Formula & Theory & Result \\
\hline
BaZrN$_2$ (001) grown on SrTiO$_3$ (100) & r²SCAN+rVV10 & work of separation 1.36 J/m²; shortest distance across 1.92 Å; interface dipole -2.67 eV \\
ZrOS (100)/SrTiO$_3$ (100) heterojunction, fit 2 & r²SCAN+rVV10 with HSE06 band edges & valence offset (film less substrate) 1.80 eV; conduction offset (film less substrate) 1.95 eV \\